- rock-salt VN in Fm-3m: PBE electronic density of states near the Fermi level (within about 0.2 eV) 0.850 states/eV per atom, Fermi velocity averaged over the Fermi surface 4.276 10⁵ m/s
- orthorhombic NiPdCoRu in No. 47, +3% biaxial strain in the (001) plane: revPBE electronic density of states near the Fermi level (within about 0.2 eV) 1.267 states/eV per atom, spin polarization P close to the Fermi level -30.78 %, highest spin moment of any atom 1.926 Bohr magnetons
- tetragonal MoZrN2 in No. 123, on the lattice of ZrHfN2: PW91 electronic density of states near the Fermi level (within about 0.2 eV) 0.726 states/eV per atom, Fermi velocity averaged over the Fermi surface 4.651 10⁵ m/s
- rhombohedral RuCo in No. 166: PBEsol (remark: not the ground state; doubtful) electronic density of states near the Fermi level (within about 0.2 eV) 1.380 states/eV per atom, spin polarization P close to the Fermi level -8.43 %
- GaInAsSb in R3m: optB86b-vdW electronic density of states near the Fermi level (within about 0.2 eV) 0.120 states/eV per atom
- B2 ZnEr in No. 221, +1% uniaxial strain along [110]: PBEsol electronic density of states near the Fermi level (within about 0.2 eV) 2.369 states/eV per atom, Fermi velocity averaged over the Fermi surface 1.234 10⁵ m/s, spin polarization P close to the Fermi level -74.91 %, highest spin moment of any atom 2.435 Bohr magnetons, E(ε) − E(0) 0.585 meV atom⁻¹, uniaxial stress (+ tensile, − compressive) 0.943 GPa
- trigonal NiMnCo in No. 156: LDA (remark: doubtful) electronic density of states near the Fermi level (within about 0.2 eV) 1.679 states/eV per atom, Fermi velocity averaged over the Fermi surface 2.529 10⁵ m/s
- hexagonal WP in No. 186: SCAN electronic density of states near the Fermi level (within about 0.2 eV) 0.639 states/eV per atom
- tetragonal HgPb4Se5 in No. 139: PBEsol (remark: doubtful) electronic density of states near the Fermi level (within about 0.2 eV) 0.078 states/eV per atom
- tetragonal AlCuAg in No. 107: LDA (VWN) electronic density of states near the Fermi level (within about 0.2 eV) 0.238 states/eV per atom, Fermi velocity averaged over the Fermi surface 10.78 10⁵ m/s
- MnCo2Ge in Fm-3m: PW91 electronic density of states near the Fermi level (within about 0.2 eV) 0.314 states/eV per atom, Fermi velocity averaged over the Fermi surface 5.195 10⁵ m/s, spin polarization P close to the Fermi level 95.62 %, highest spin moment of any atom 3.124 Bohr magnetons; vs lab value: ordered moment 3.6 μB (L21, for Mn)
- tetragonal VSrEuO4 in No. 107, +1% uniaxial strain along [100]: PBEsol (remark: doubtful) electronic density of states near the Fermi level (within about 0.2 eV) 0.787 states/eV per atom, spin polarization P close to the Fermi level 91.67 %
- L12 AgPt3, +1.5% biaxial strain in the (110) plane, other dimensions held: PBEsol electronic density of states near the Fermi level (within about 0.2 eV) 0.921 states/eV per atom, E(ε) − E(0) 11.12 meV atom⁻¹, mean in-plane stress σ∥ (positive = tensile) 7.367 GPa
- hexagonal V3TaC4 in No. 187: rSCAN (remark: doubtful) electronic density of states near the Fermi level (within about 0.2 eV) 0.617 states/eV per atom
- cubic CdAgSb in No. 216: PBEsol electronic density of states near the Fermi level (within about 0.2 eV) 0.310 states/eV per atom, Fermi velocity averaged over the Fermi surface 9.222 10⁵ m/s
- orthorhombic TiHfN in No. 65, +2.4% uniaxial strain along [010], other dimensions held: PBEsol electronic density of states near the Fermi level (within about 0.2 eV) 0.473 states/eV per atom, E(ε) − E(0) 10.06 meV atom⁻¹, uniaxial stress (+ tensile, − compressive) 9.563 GPa